N_O in amorphous In-Ga oxide (In:Ga = 3:1), O site, originally CN = 3 with r(O–In) = 2.06, 2.07, 2.10 Å, E_C − E_F = 0, w.r.t. ½N2 and ½O2 by DD-PBE0 (remark: a learned potential made the glass; not checked against measurements, and a related check on crystals missed; one site in one model) → charged-state formation energy (q = +1) 5.37 eV, charged-state formation energy (q = -1) 4.62 eV
4H-SiC in P63mc, Sc on Si's site, in its lowest form at each charge by DFT-HSE06 (remark: not checked against measurements) → P_min (q = 0), lowest principal value of the elastic dipole tensor P_ij (P > 0 for expansion) 9.9 eV, median of the three elastic dipole tensor eigenvalues for the defect with charge 0 (positive when the crystal tends to expand) 14.7 eV, highest principal component of the elastic dipole tensor, P_max (charge state 0, positive for expansion of the host) 15.6 eV